First-principles data

| compound | case | method | remark | result |
|---|---|---|---|---|
| As_2O≡Ga• centre near the interface of Al2O3 on cation-terminated In0.5Ga0.5As(001) | 0.5 Å into the In0.5Ga0.5As from interface 2, the lower cation-terminated (001) face of In0.5Ga0.5As against Al2O3, total charge 0, reaction: Ga• + HCl → Ga-Cl + H | RPBE | one path at one site in one model; the dangling bond's spin starts on another atom; the released atom ends up bonded, not free; the products have a lower arrangement; not checked against measurements | final-state energy, EFS, with the bare neutral dangling bond and HCl in the gas phase as the energy zero 0.06 eV |
| unsaturated bond on a Ga atom bonded to three N atoms, close to the interface of SiO2 on the polar faces of Al0.25Ga0.75N | 0.6 Å into the Al0.25Ga0.75N from interface 1, the metal face, (0001), of Al0.25Ga0.75N against SiO2, total charge 0, reaction: Ga• + HCl → Ga-Cl + H | RPBE | one path at one site in one model; the released atom ends up bonded, not free; an end point may not be fully relaxed; may include a change elsewhere in the stack; not checked against measurements | final-state energy, EFS, with the bare neutral dangling bond and HCl in the gas phase as the energy zero 0.94 eV; reaction energy referenced to isolated reactants, with the products fully separated 1.55 eV |
| Si• with Ge, O and Si back bonds near the interface of HfO2/SiO2 on Si0.75Ge0.25(001) coherently strained to Si | 0.6 Å into the Si0.75Ge0.25 from interface 1, the upper (001) face of Si0.75Ge0.25 against SiO2, total charge 0, reaction: Si• + HCl → Si-Cl + H | LC-ωPBE | one path at one site in one model; the released atom ends up bonded, not free; an end point may not be fully relaxed; the products have a lower arrangement; not checked against measurements | final-state energy, EFS, with the bare neutral dangling bond and HCl in the gas phase as the energy zero 0.22 eV |
| a Si dangling bond (backed by three O) near the interface of SiO2 on Si0.75Ge0.25(001) strained to Si | 3.6 Å into the amorphous SiO2 from interface 2, total charge 0, reaction: Si• + HCl → Si-Cl + H | DFT-r2SCAN | one path at one site in one model; the released atom ends up bonded, not free; an end point may not be fully relaxed; not checked against measurements | final-state energy, EFS, with the bare neutral dangling bond and HCl in the gas phase as the energy zero -1.62 eV; reaction energy referenced to isolated reactants, with the products fully separated -0.43 eV |
| unsaturated bond on a Ga atom bonded to three N atoms, close to the interface of SiO2 on the polar faces of GaN | 0.7 Å into the GaN from interface 1, the Ga face, (0001), of GaN against SiO2, total charge 0, reaction: among the atoms of Ga• + HCl, a step that breaks O-H and forms Ga-Cl | DFT-HSE06 | one path at one site in one model; an end point may not be fully relaxed; the end is hardly a minimum; the products have a lower arrangement; not checked against measurements | final-state energy, EFS, with the bare neutral dangling bond and HCl in the gas phase as the energy zero 0.85 eV |